Calculated properties

Within r2SCAN+D3(BJ), GaSF [Amm2] (remark: doubtful: two programs disagree under rev-vdW-DF2) is found to have an average volume per atom of 18.5 Å^3/atom.